Crystal; Space group; Theory; EFG Vzz (Rh) [×10²¹ V/m²]; Asymmetry parameter of the electric field gradient at Rh; EFG Vzz (Ag) [×10²¹ V/m²]; Asymmetry parameter of the electric field gradient at Ag
intermetallic Y8RhAg2; C2/m; r2SCAN; -6.67; 0.40; -8.99; 0.53